{"compound": "FeGa2Al6", "space_group": "P-62m, No. 189", "system": "(10-11) slab", "method": "r2SCAN", "surface energy [J/m²]": 1.08}
{"compound": "CaF2", "space_group": "P4/mmm, No. 123", "method": "r2SCAN", "shear modulus [GPa]": 44, "Young's modulus [GPa]": 113, "lab value": "CaF2 (Fm-3m): Young's modulus 96.5 GPa (single crystal); CaF2 (cubic, Fm-3m): shear modulus 42 GPa (polycrystal, 293 K)"}
{"compound": "Li2IrTeSe5", "space_group": "P21", "method": "r2SCAN", "volume [Å³ per atom]": 23.2}
{"compound": "Sc5MgSi", "space_group": "P2/m, No. 10", "method": "r2SCAN", "density [g/cm³]": 2.88, "energy above competing phases [meV/atom]": 43, "cohesive energy [eV/atom]": 4.07, "states at Fermi level [per eV per atom]": 0.69}
{"compound": "PbMnZrO5", "space_group": "Pbam", "method": "r2SCAN+U+rVV10", "computed least direct gap [eV]": 1.13}
{"compound": "YFe4Al8", "space_group": "I4/mmm, No. 139", "method": "LDA, by the generalised Bloch theorem", "gain of a spin spiral over the lowest collinear order, by the generalised Bloch theorem [meV per magnetic atom]": 0.0}
{"compound": "Fe4Co", "space_group": "I4/mmm, No. 139", "method": "r2SCAN", "largest atomic moment [μB]": 2.90, "magnetisation [T]": 2.51, "size of the spin polarisation at Fermi level [%]": 39, "lead of parallel spins over the best other order [meV per magnetic atom]": 151}
{"compound": "Be2AlPN4", "space_group": "Pmn21, No. 31", "method": "r2SCAN", "bulk modulus [GPa]": 229}